## RhRu$_{2}$Sc$_{3}$ (space group P4/mmm)
r2SCAN meta-GGA results
lightness (L*): 70
CIELAB a*: -3
CIELAB b*: 2
C*$_{ab}$: 4

## Al$_{3}$IrLa (space group I4mm)
r2SCAN meta-GGA results
lightness (L*): 79
CIELAB a*: 0.00
CIELAB b*: 8
C*$_{ab}$: 8

## ZnCo$_{2}$Mo (space group P4/mmm)
r2SCAN meta-GGA results
lightness (L*): 80
CIELAB a*: 1
CIELAB b*: 1
C*$_{ab}$: 2

## PtMg$_{3}$Sc$_{3}$Si$_{2}$ (space group P$\bar{6}$2m)
r2SCAN meta-GGA results
lightness (L*): 75
CIELAB a*: -3
CIELAB b*: -4
C*$_{ab}$: 5

## PdPt5Ga2 (space group Pbam)
r2SCAN meta-GGA results
lightness (L*): 84
CIELAB a*: -2
CIELAB b*: 1
C*$_{ab}$: 2

## IrBaN (space group P4$_{2}$/mmc)
r2SCAN meta-GGA results
lightness (L*): 71
CIELAB a*: 4
CIELAB b*: 7
C*$_{ab}$: 8

## Y2ScGa (space group P4/mmm)
r2SCAN meta-GGA results
lightness (L*): 76
CIELAB a*: 1
CIELAB b*: -2
C*$_{ab}$: 2

## Cu$_{3}$ScY (space group Cmcm)
r2SCAN meta-GGA results
lightness (L*): 84
CIELAB a*: 0.00
CIELAB b*: 24
C*$_{ab}$: 24

## Ga$_{2}$ZnMg$_{8}$ (space group C2/m)
r2SCAN meta-GGA results
lightness (L*): 91
CIELAB a*: -1
CIELAB b*: -2
C*$_{ab}$: 2

## PtCa$_{4}$ (space group I4$_{1}$/amd)
r2SCAN meta-GGA results
lightness (L*): 86
CIELAB a*: 2
CIELAB b*: 10
C*$_{ab}$: 11

## Pt2Cu2Ge (space group R-3m)
r2SCAN meta-GGA results
lightness (L*): 78
CIELAB a*: 2
CIELAB b*: 13
C*$_{ab}$: 13

## GaMg$_{2}$BaSi (space group I4mm)
r2SCAN meta-GGA results
lightness (L*): 74
CIELAB a*: 6
CIELAB b*: -2
C*$_{ab}$: 6

## AuMg$_{2}$Ca (space group Cmcm)
r2SCAN meta-GGA results
lightness (L*): 84
CIELAB a*: 5
CIELAB b*: -4
C*$_{ab}$: 7

## MgMnCu4Ga2 (space group P4/mmm)
r2SCAN meta-GGA results
lightness (L*): 76
CIELAB a*: 4
CIELAB b*: -1
C*$_{ab}$: 4

## Ga$_{8}$Rh$_{3}$Sr$_{3}$ (space group Immm)
r2SCAN meta-GGA results
lightness (L*): 78
CIELAB a*: -2
CIELAB b*: 5
C*$_{ab}$: 5

## Ga2Sn (space group P63/mmc)
r2SCAN meta-GGA results
lightness (L*): 97
CIELAB a*: 0.00
CIELAB b*: 0.00
C*$_{ab}$: 0.00

## GaCu$_{3}$ (space group P6$_{3}$/mmc)
r2SCAN meta-GGA results
lightness (L*): 82
CIELAB a*: 15
CIELAB b*: 14
C*$_{ab}$: 21

## Sn$_{3}$GaIn$_{12}$ (space group P4/mmm)
r2SCAN meta-GGA results
lightness (L*): 95
CIELAB a*: 0.00
CIELAB b*: 0.00
C*$_{ab}$: 0.00

## CrW$_{4}$Ta$_{5}$ (space group P4/mmm)
r2SCAN meta-GGA results
lightness (L*): 75
CIELAB a*: 3
CIELAB b*: -1
C*$_{ab}$: 3

## Zr$_{3}$CSb (space group Cmcm)
r2SCAN meta-GGA results
lightness (L*): 73
CIELAB a*: 1
CIELAB b*: 6
C*$_{ab}$: 6

## In$_{2}$Au$_{2}$Ba (space group Pnma)
r2SCAN meta-GGA results
lightness (L*): 80
CIELAB a*: 6
CIELAB b*: 8
C*$_{ab}$: 10

## Al$_{5}$Rh$_{3}$La$_{2}$ (space group Ibam)
r2SCAN meta-GGA results
lightness (L*): 74
CIELAB a*: 4
CIELAB b*: 1
C*$_{ab}$: 4

## Ta3V3Sb2 (space group R32)
r2SCAN meta-GGA results
lightness (L*): 81
CIELAB a*: 1
CIELAB b*: 2
C*$_{ab}$: 2

## Sc$_{2}$Y$_{2}$Si$_{2}$N (space group I4/mmm)
r2SCAN meta-GGA results
lightness (L*): 74
CIELAB a*: -2
CIELAB b*: 9
C*$_{ab}$: 9